Crystal & Symmetry & System & Method & Remark & Result \\
\hline
sinoite (Si$_{2}$N$_{2}$O) & - & C–vacancy complex (C$_\text{N}$–V$_\text{N}$), charge +3, spin 1/2, about C1 symmetry, nucleus: O with 2 Si at 1.62 to 1.63 Å, 2.79 Å from the atom with the most spin & HSE06 & - & principal ¹⁷O hyperfine value (smallest in size) -1.11 MHz; principal ¹⁷O hyperfine value (middle in size) -1.14 MHz; principal ¹⁷O hyperfine value (largest in size) -14.3 MHz; core-polarization part of the isotropic ¹⁷O hyperfine coupling 3.39 MHz \\
an O vacancy in amorphous In-Ga-Zn oxide (In:Ga:Zn = 2:3:1) & - & mean over sites & HSE06 + transition-state theory with r2SCAN prefactors & a learned potential made the glass; not checked against measurements & log10 of the lowest-barrier hop's rate per second (charge +2, the vacancy moves, at 100 °C) 4.2; log10 of the lowest-barrier hop's rate per second (charge +2, the vacancy moves, at 250 °C) 6.7; log10 of the lowest-barrier hop's rate per second (charge +2, the vacancy moves, at 400 °C) 8.0 \\
thermally activated rhodium ALD on (111)-oriented Rh with (η5-C5H5)Rh(η2-C2H4)2, NH$_{3}$ and H$_{2}$ pulsed in that order & - & doses: 10 Pa for 2 s then 100 Pa for 10 s then 100 Pa for 10 s, with 5 s purges & a mean-field microkinetic model on optB88-vdW//rev-vdW-DF2 (worse than guessing on published processes) & this model missed its lab check; the model has no sink for the precursor's carbon, so any that stays limits growth; no growth of Rh, with solid C favoured; that may be false, as this functional puts deposition too far uphill & net Rh growth per cycle (100 °C) 0.067 atoms/nm² \\
TaN & P-6m2 & He$_\text{i}$ migration, in the direction of most rapid transport, [001] & RPBE + harmonic transition-state theory on rescaled r2SCAN geometries and vibrations & not checked against measurements; most of the impurity would be trapped at vacancies, so a measured diffusivity would be lower & log10 of the diffusivity in m²/s (100 °C) -20.5; log10 of the diffusivity in m²/s (400 °C) -14.0; log10 of the diffusivity in m²/s (800 °C) -11.0; activation energy of diffusion (Arrhenius slope at 400 °C) 1.08 eV; log10 of the diffusion prefactor D0 in m²/s (400 °C) -6.0 \\
clean Cu(111) & - & Cl atom (bonded to Al) of intact adsorbed AlCl3, coverage 1.14 × 10¹⁴ cm⁻² & RPBE ΔSCF on r2SCAN+rVV10 geometries & not checked against measurements & core-level Cl 2p3/2 binding-energy shift (relative to Cl bonded to Al in gaseous AlCl3, after adding the adsorbate-free surface's work function) -3.27 eV \\
the gas-phase reaction Ga(EtCp)3 → Ga(EtCp)2 + EtCp & - & - & a collision-limit estimate on r2SCAN-D4//PBE0-D3(BJ) & not checked against measurements & log10 of an upper bound on the high-pressure rate constant in s⁻¹ (200 °C) -4.7; log10 of an upper bound on the high-pressure rate constant in s⁻¹ (300 °C) -0.1; log10 of an upper bound on the high-pressure rate constant in s⁻¹ (400 °C) 3.2 \\
gas-phase addition reaction of MoO$_{2}$I$_{2}$ with SiH$_{4}$ giving MoH(O)(SiH$_{3}$O)I$_{2}$ & - & - & PBE0-D3(BJ)//ωB97X-D3(BJ) & not checked against measurements & activation enthalpy at 298 K (from separated reactants, singlet path) 71.5 kJ/mol \\
OH-terminated β-Ga$_{2}$O$_{3}$(010) with 5.8 terminal OH/nm² plus 5.8 bridging OH/nm² & - & reaction O-H* + O-GaMe2* → (O)2GaMe* + CH4 (later ligand exchange; following O-H* + GaMe3 → O-GaMe2* + CH4; the grafted Ga is bonded to one O and one OH of the surface), 1.37 nm² surface cell & r2SCAN+rVV10 & not checked against measurements & reaction energy (to the separated products) -0.16 eV; reaction energy (to the separated products, at the best site found) -0.40 eV; reaction energy (to the adsorbed products, before desorption) -0.46 eV; desorption energy of the gaseous product 0.30 eV \\